1. bare (100) face of TiN, reaction Ru(tmm)(CO)3 → Ru(tmm)(CO)2* + CO* (Ru(tmm)(CO)3 = tricarbonyl(trimethylenemethane)ruthenium) at a full inhibitor layer of acetone (bound by acetone → C3H5O* + ½ H2; 3.4 per nm²), lateral cell area: 1.78 nm²: r2SCAN+rVV10 (remark: not checked against measurements; from a constrained structure, not a true saddle; its electronic state is in doubt) activation barrier (from the adsorbed state) 1.50 eV
2. hydroxylated monoclinic HfO2(-111), with 2.3 terminal OH and 2.3 bridging OH per nm², reaction Hf(NEtMe)4 → Hf(NEtMe)3* + NEtMe* (with further changes of bonds; Hf(NEtMe)4 = tetrakis(ethylmethylamido)hafnium), 1.31 nm² cell: ωB97M-V//r2SCAN+rVV10 (remark: not checked against measurements; other bonds change too) reaction energy (from the separated reactants to the adsorbed products, with the surface annealed) -3.45 eV
3. clean W(110) surface, reaction MoCp2H2 → MoH(C5H5)2* + H* (MoCp2H2 = bis(cyclopentadienyl)dihydridomolybdenum) at a full inhibitor layer of butanethiol (bound by BuSH → C4H9S* + ½ H2; 6.1 per nm²), less one molecule per cell,, lateral cell area: 1.48 nm²: optB88-vdW//r2SCAN+rVV10 (remark: not checked against measurements; from a constrained structure, not a true saddle; other bonds change too; the inhibitors move aside, over an unknown barrier; the reference layer relaxed to a lower form; the top may be a constrained point on the way into the layer) transition-state energy (relative to the separated reactants) 1.26 eV, shift of the transition-state energy by the inhibitor (inhibited less uninhibited surface, each at its best site) 5.52 eV
4. amorphous SiO2 with 4.1 OH per 100 Å² of surface, tris(tert-butoxy)(hydroxy)silane adsorbed on a full inhibitor layer of (dimethylamino)trimethylsilane (bound by SiMe3(NMe2) + H* → SiC3H9* + C2H7N; 2.8 per nm²), lateral cell area: 1.45 nm²: r2SCAN+rVV10 (remark: one patch of a glass that a learned potential made; the slab has a lower form) shortest distance from the molecule's H to an inhibitor's C 2.50 Å, height of the precursor's Si above the undisturbed layer's top heavy atom 2.0 Å, net Bader charge of the adsorbed molecule -0.01 e